Q: What does r2SCAN meta-GGA give for tetragonal AlIn2Mg9 (P4/mmm, no. 123)?
A: The bulk modulus K is 46 GPa.

Q: What does r2SCAN meta-GGA give for PbCl2-type ThS2?
A: The bulk modulus K is 96 GPa.
Measurements on it find a bulk modulus of 195 GPa.

Task: estimate the r2SCAN meta-GGA result for hexagonal Al3NiMg3Ge2 (P-62m, no. 189).
Answer: bulk modulus K 83 GPa

Task: estimate the r2SCAN+rVV10 result for monoclinic PtTe2F (C2/m, no. 12).
Answer: bulk modulus K 40 GPa

Q: What does r2SCAN meta-GGA give for triclinic Ca3Sr4Ba5 (P-1, no. 2)?
A: The bulk modulus K is 11 GPa.

Task: estimate the r2SCAN meta-GGA result for tetragonal PdRu2Sc3 (P4/mmm, no. 123).
Answer: bulk modulus K 140 GPa

Q: What does r2SCAN meta-GGA give for tetragonal In2PdRh (P4/mmm, no. 123)?
A: The bulk modulus K is 152 GPa.

Task: estimate the r2SCAN meta-GGA result for Ta3AsS3 (P63/m).
Answer: bulk modulus K 105 GPa

Task: estimate the r2SCAN+rVV10 result for orthorhombic AuBa4AsO (Cmcm, no. 63).
Answer: bulk modulus K 40 GPa

Q: What does r2SCAN meta-GGA give for CsCl-type PtSc?
A: The bulk modulus K is 151 GPa.

Task: estimate the r2SCAN meta-GGA result for Nb2GaSb3 (P-4m2).
Answer: bulk modulus K 122 GPa

Q: What does r2SCAN meta-GGA give for orthorhombic AlWSi (Fdd2, no. 43)?
A: The bulk modulus K is 205 GPa.

Task: estimate the r2SCAN meta-GGA result for rhombohedral CdZr4P6O24 (R-3, no. 148).
Answer: bulk modulus K 108 GPa

Task: estimate the r2SCAN meta-GGA result for MgVRhIr (P4mm).
Answer: bulk modulus K 174 GPa

Task: estimate the r2SCAN meta-GGA result for tetragonal HfZnN2 (I41/amd, no. 141).
Answer: bulk modulus K 190 GPa

Q: What does r2SCAN meta-GGA give for hexagonal Sc2GeC (P63/mmc, no. 194)?
A: The bulk modulus K is 109 GPa.